Computed values

compound & space group & case & functional & remark & effective phonon energy (charge +2, along the +2/+1 configuration coordinate) [meV] & relaxation energy (charge +1, from the geometry of charge +2) [eV] & Huang Rhys factor (charge +1, from the geometry of charge +2) & effective phonon energy (charge +1, along the +2/+1 configuration coordinate) [meV] & emission width at 0 K (electron capture at charge +2) [eV] \\
\hline
monoclinic hafnium oxide & P21/c, #14 & pair made of a hydrogen interstitial and lanthanum replacing hafnium, net spin 2 μB at charge +2 and 1 μB at charge +1 & HSE06 & the same atoms are lower as another defect; such values missed their lab check & 25 & 1.28 & 39 & 28 & 0.54 \\